Calculations on the MnCoAs(100) surface (P4/nmm) (3.6 Å thin film) with DFT-PBEsol yield a surface formation energy of 1.8 J/m^2. With PET-OMat-S+D3(BJ) (machine-learned potential), we obtain for the HfVO4(001) surface (P21) (5.0 Å thin film) a surface formation energy of 2.7 J/m^2. With r2SCAN+D3(BJ), we obtain for the ordered Zr0.5Ti0.5O2(100) surface (Pmma) (9.7 Å thin film) a surface formation energy of 1.1 J/m^2. Calculations on the ordered Hf0.5Ti0.5GeSi(110) surface (F222) (4.3 Å thin film) with DFT-r2SCAN yield a surface formation energy of 1.3 J/m^2.